Calculated properties

Within HSE06 hybrid DFT, Hg3MgSeTe3 [R3m] ((0001) in-plane biaxial strain of +1.6%) is found to have a calculated direct band gap of 0.246 eV, a total energy per atom referenced to zero strain of 3.949 meV/atom and a ⟨σ_∥⟩ (tension positive) of 1.175 GPa.
Within GW (G₀W₀@HSE06), H2HgNCl [Pmma] is found to have a calculated direct band gap of 5.257 eV.
Within HSE06 hybrid DFT, NaPSe2 [R3m] is found to have a calculated direct band gap of 1.443 eV and a hole conductivity effective mass (directional harmonic mean) of 0.557 m0.
ringwoodite (Mg2SiO4) was studied in HSE12, where its calculated direct band gap equals 7.547 eV. When Mg2SiO4 (forsterite, Pnma) is measured, the band gap is 7.8 eV.
Within GW (G₀W₀@r2SCAN), ZrS2 (zirconium sulfide) [R-3m] ((0001) in-plane biaxial strain of -1%) is found to have a calculated direct band gap of 2.620 eV.
Sr3Sc4O9 (strontium scandium oxide) [R-3] was studied in r2SCAN+rVV10, where its calculated direct band gap equals 4.187 eV.
Within HSE06 hybrid DFT, SiTe2 [I-42d] is found to have a calculated direct band gap of 2.245 eV.
ordered Sc0.2Ga0.8N [I4/m] was studied in OFR2, where its calculated direct band gap equals 2.039 eV.
Within optPBE-vdW, ZnPbF6 (zinc lead fluoride) [R-3] is found to have a calculated direct band gap of 1.907 eV.
Within DFT-LDA, MgHgZnSe3 [P3m1] is found to have a calculated direct band gap of 0.168 eV.
Within r2SCAN0, stannite-type SnHgCu2Te4 ((001) in-plane biaxial strain of +0.75%) is found to have a calculated direct band gap of 1.246 eV, a total energy per atom referenced to zero strain of 0.715 meV/atom and a ⟨σ_∥⟩ (tension positive) of 0.510 GPa.
Within DFT (PBEsol), Ba3S2Se [P-3m1] (constrained to the Pb3S2Se lattice) is found to have a calculated direct band gap of 1.346 eV.